Simulation summary

## theta-Al2O3, Si–H complex (Si(Al)–H(i)), charge +1, spin 1/2, on the Al site with 4 O at a mean 1.77 Å, about C1 symmetry, nucleus: O with 1 H at 1.41 Å and 3 Al at 1.80 to 1.94 Å, 1.41 Å from the atom with the most spin
r2SCAN on HSE06 geometries results
remark: this charge is never the stable one; in a test radical the isotropic part was over 25% off the all-electron value
¹⁷O hyperfine coupling (A_xx + A_yy + A_zz)/3: -155 MHz
A_dip(¹⁷O) (A∥ = A_iso + 2A_dip): -33.0 MHz

## MgO, Sc–vacancy complex (Sc(Mg)–Va(Mg)), charge +2, spin 3/2, about C2v symmetry, nucleus: O with 6 Mg at 2.08 to 2.13 Å, 2.95 Å from the atom with the most spin, mean of 4 alike
HSE06 results
¹⁷O hyperfine coupling (A_xx + A_yy + A_zz)/3: -0.39 MHz
A_dip(¹⁷O) (A∥ = A_iso + 2A_dip): -1.40 MHz
eQV_zz/h at the ¹⁷O nucleus: -0.54 MHz
quadrupolar asymmetry parameter η_Q: 0.67
Voronoi spin population of the atom: 0.022 electrons
net p-electron spin within the atom's projector augmented-wave sphere: 0.021 electrons

## ordered Hf0.5Zr0.5O2 in Pc, monoclinic, Al–N complex (Al(Hf)–N(O)), polar orthorhombic phase, Hf and Zr in alternate (001) planes, charge +3, spin 1/2, on the O site with 2 Hf and 1 Zr at a mean 2.11 Å, about C1 symmetry, nucleus: O with 1 N at 1.32 Å, 1 Hf at 2.16 Å and 1 Zr at 2.54 Å, 1.32 Å from the atom with the most spin
DD-PBE0 on HSE06 geometries results
¹⁷O hyperfine coupling (A_xx + A_yy + A_zz)/3: -21.2 MHz
A_dip(¹⁷O) (A∥ = A_iso + 2A_dip): -41.0 MHz
eQV_zz/h at the ¹⁷O nucleus: -11.5 MHz
Voronoi spin population of the atom: 0.226 electrons

## monoclinic HfO2 in P21/c, C on O's site next to Mg on Hf's site, charge +1, spin 1/2, on the O site with 3 Hf at a mean 2.08 Å, about C1 symmetry, nucleus: O with 4 Hf at 2.12 to 2.27 Å and 1 O at 2.42 Å, 2.47 Å from the atom with the most spin
DD-PBE0 on HSE06 geometries results
¹⁷O hyperfine coupling (A_xx + A_yy + A_zz)/3: -9.54 MHz
A_dip(¹⁷O) (A∥ = A_iso + 2A_dip): -2.93 MHz
eQV_zz/h at the ¹⁷O nucleus: -0.99 MHz
Voronoi spin population of the atom: 0.021 electrons